We ran DFT (PBEsol) on rhombohedral SSeSn2(11-20) (R-3m) (4.1 Å slab) and found that its theoretical minimum direct band gap is 1.446 eV.
When monoclinic CaLa5(0 1 0) (C2/m) (7.5 Å slab) is calculated with BLYP, the E_vac − EF is 2.49 eV.
We ran DFT (PBE) on a (001)-oriented slab of zirconium titanate (ZrTiO4) (t_film ≈ 8 Å, surface ∥ parent {001}_tet) and found that its lattice parameter along the a axis is 5.519 angstrom, its b is 5.535 angstrom, its mean nearest-neighbor separation is 1.933 angstrom and its out-of-plane distance between the outermost atoms is 6.198 angstrom.
When a (001)-oriented slab of copper (Cu) (around 7 angstroms thick, outermost copper swapped out for ruthenium) is calculated with DFT (PBE), the theoretical band gap is 0.00 eV.